(20-21)-oriented Ir<sub>2</sub>NiO<sub>6</sub> surface (P321) by r2SCAN => specific surface energy 1.74 J m-2
(0001)-oriented N<sub>2</sub>WZn surface (P6<sub>3</sub>/mmc) by r2SCAN => IP 4.38 eV